{"compound": "hafnium(IV) nitride", "space_group": "C2/m, No. 12", "method": "PBEsol", "formation enthalpy [eV per atom]": -1.84}
{"compound": "RbNaCdSe2", "space_group": "I-4m2", "method": "SevenNet-0+D3(BJ) (machine-learned potential)", "formation enthalpy [eV per atom]": -0.97}
{"compound": "SnHgS₂", "space_group": "R3m, No. 160", "method": "PET-MAD-S 1.6 (machine-learned potential)", "formation enthalpy [eV per atom]": -0.27}
{"compound": "SiGeC₃", "space_group": "Cm, No. 8", "method": "vdW-DF-cx", "remark": "doubtful: it includes the strain energy of another functional's geometry", "formation enthalpy [eV per atom]": 0.75}
{"compound": "NbRh₂Al", "space_group": "P4/mmm, No. 123", "method": "r2SCAN+rVV10", "formation enthalpy [eV per atom]": -0.83}
{"compound": "ZrAlGe", "space_group": "P-62m", "method": "OFR2", "formation enthalpy [eV per atom]": -0.49}
{"compound": "Ta₂W₃C₂N₃", "space_group": "P3m1, No. 156", "method": "r²SCAN", "formation enthalpy [eV per atom]": -0.60}
{"compound": "Ga₂TeS", "space_group": "R3m, No. 160", "method": "RPA@r2SCAN", "remark": "doubtful: it includes the strain energy of another functional's geometry", "formation enthalpy [eV per atom]": -0.29}
{"compound": "YCuZnAl₂", "space_group": "I4mm, No. 107", "method": "LDA", "formation enthalpy [eV per atom]": -0.47}
{"compound": "TiSiC₂", "space_group": "P6₃mc, No. 186", "method": "vdW-DF-cx", "remark": "doubtful: it includes the strain energy of another functional's geometry", "formation enthalpy [eV per atom]": -0.14}
{"compound": "Zn5S2SeTe2", "space_group": "R3m", "method": "optB86b-vdW", "remark": "doubtful: it includes the strain energy of another functional's geometry", "formation enthalpy [eV per atom]": -0.60}
{"compound": "ZnGePAs", "space_group": "Cc, No. 9", "method": "MS-PBEl", "formation enthalpy [eV per atom]": -0.18}
{"compound": "Mg₃MoW₂Rh₆", "space_group": "Cmmm, No. 65", "method": "HSE06", "formation enthalpy [eV per atom]": -0.41}
{"compound": "LuSbSe", "space_group": "I4/mmm", "method": "PBEsol", "formation enthalpy [eV per atom]": -1.20}
{"compound": "SnCdS₂", "space_group": "C2, No. 5", "method": "PBEsol+SOC", "remark": "doubtful: it includes the strain energy of another functional's geometry", "formation enthalpy [eV per atom]": -0.47}
{"compound": "Fr₂PdPtH₄", "space_group": "Amm2, No. 38", "method": "PBEsol+SOC", "remark": "doubtful: it includes the strain energy of another functional's geometry", "formation enthalpy [eV per atom]": -0.29}